Computed values

Task: estimate the r²SCAN result for NiAl (CsCl structure) Σ3 (112)[1-10] STGB containing Cl substituted for Ni (1.24 solute atoms per nm²).
Answer: minimum Cl-Ni distance 2.20 Å, minimum Cl-Al distance 2.45 Å and change in grain boundary normal expansion with respect to the clean boundary 0.08 Å